With r2SCAN+rVV10, we obtain for Li3Ca2Mg intermetallic in R-3m, #166 a calculated band gap of 0.00 eV. With DFT (PBE), we obtain for praseodymium gold germanide (PrAuGe) in P6_3mc, #186 a ρ_calc of 9.71 g/cm^3, an E_compound − E_competing phases of -104 meV atom⁻¹ and a density of states at the Fermi level of 0.27 per eV per atom. With HSEsol, we obtain for vacancy-ordered double perovskite Rb2SnBr6 in Fm-3m an average volume per atom of 33.5 Å³ per atom. Calculations on SSe2Zr in P2_1/m, #11 with hybrid DFT (HSE06) yield a calculated band gap of 1.28 eV. With DD-r2SCANH with spin-orbit coupling, we obtain for plumboselite (O5Pb3Se) a minimum direct energy gap less the fundamental gap with the dielectric-dependent hybrid DD-r²SCANH of 0.00 eV. Calculations on DyFe15O24 in R3m with r2SCAN+U yield an average volume per atom of 11.1 Å³ per atom. Calculations on ordered In0.5Al0.5I2 in I4_1/a, #88 with optB86b-vdW yield an average volume per atom of 40.4 Å³ per atom. With DFT (PBE), we obtain for Cs2CdTe2 in Ibam a ρ_calc of 4.43 g/cm^3 and a cohesion energy of 2.32 eV atom⁻¹. Calculations on zircon-type CrNdO4 with DFT (PBE) (remark: 4f moments left out) yield a magnetic moment per atom of 0.17 μB/atom. With r2SCAN+rVV10, we obtain for CdCl2-type I2Ni a ρ_calc of 5.92 g/cm^3, an E_compound − E_competing phases of -180 meV atom⁻¹ and a cohesion energy of 2.94 eV atom⁻¹. As measured, I2Ni (R-3m) has a density of 5.834 g/cm³ (hexagonal) and a cohesive energy of 2.48 eV per atom (heats of formation). Calculations on Sr3UO6 in P21/c with r2SCAN+rVV10 yield a bulk modulus of 105 GPa. Calculations on RbBi2F7 in C2/m with hybrid DFT (HSE06) yield a calculated band gap of 5.93 eV.